Computed values

## AlN, nearest-neighbor Ca(Al)–Zr(Al) pair, charge -1, spin 1/2, about Cs symmetry, nucleus: Al with 4 N at 1.89 to 1.90 Å, 5.29 Å from the atom with the most spin
DD-PBE0 on HSE06 geometries results
remark: the isotropic part lacks core polarization
isotropic ²⁷Al hyperfine coupling a: 7.12 MHz
axial ²⁷Al hyperfine coupling b (A∥ = a + 2b): 0.41 MHz

## θ-Al2O3, nearest-neighbor N(O)–V(Al) pair, charge -3, spin 1/2, on the Al site with 4 O at a mean 1.77 Å and the O site with 3 Al at a mean 1.83 Å, about Cs symmetry, nucleus: Al with 5 O at 1.87 to 2.06 Å and 1 N at 1.92 Å, 1.92 Å from the atom with the most spin, mean of 2 alike
DD-PBE0 on HSE06 geometries results
remark: the isotropic part lacks core polarization
isotropic ²⁷Al hyperfine coupling a: -30.6 MHz
axial ²⁷Al hyperfine coupling b (A∥ = a + 2b): 2.24 MHz